* BiSbSeTe2, sheet: HSE12s (remark: doubtful) ionisation energy 5.6 eV
* PdSrP (I4_1md, no. 109), (100)-oriented surface, 10.5 Å thick: HSE06 calculated band gap 0.0 eV
* NiCo3Mn4 (I4/mmm, no. 139), (100)-oriented surface, 10.0 Å thick: HSE06 net magnetic moment μ 2.6 μB/atom
* Nb4Ba5LiO15 (R-3m, no. 166), substitutional S impurity at the O site (S_{O}) (site 1 of 3), 1 in every 15 substituted: PBEsol+DMFT largest screened d-shell local moment in the paramagnetic phase 0.215 μ_B, maximum instantaneous local moment of a d shell 1.453 μ_B
* TiB (Pnma), Se substituting for B, 1 in 16: r2SCAN+SOC density of states N(E) averaged over approximately EF ± 0.4 eV 0.458 states/eV per atom
* barium orthosilicate (Ba2SiO4) (P2_1/m, no. 11), (010)-oriented surface, 8.5 Å thick: PBEsol CBM depth below vacuum 1.8 eV
* aluminum tetraoxycarbide (Al4CO4) (Cmc2_1, no. 36), substitutional Pb impurity at the Al site (Pb_{Al}) (site 3 of 3), doped with 12.5% lead: LDA total magnetization of the cell 1 μ_B, largest on-site spin moment 0.451 μ_B
* AgAuK2O4 (Amm2, no. 38), (010)-oriented surface, 10.7 Å thick: vdW-DF3-opt2 CBM depth below vacuum 3.9 eV
* BaP2O4H4 (P2/c, no. 13), neutral O vacancy (V_{O}), cell size N_atoms = 44: DD-RSH-CAM calculated largest Eg near the Fermi energy 6.727 eV, calculated energy gap between occupied and unoccupied states 6.727 eV
* titanium diboride (TiB2) (P-3m1, no. 164), substitutional Zr impurity at the Ti site (Zr_{Ti}), 1 in every 18 substituted: PBEsol density of states N(E) averaged over approximately EF ± 0.4 eV 0.134 states/eV per atom
* ordered Sc0.4Ga0.2Al0.4N (Imm2, no. 44), neutral Ga vacancy (V_{Ga}), cell size N_atoms = 50: LDA calculated largest Eg near the Fermi energy 1.469 eV, calculated energy gap between occupied and unoccupied states 0.288 eV
* W3Fe (Fm-3m, no. 225), (110)-oriented surface, 4.4 Å thick: rVV10 vacuum work function 4.9 eV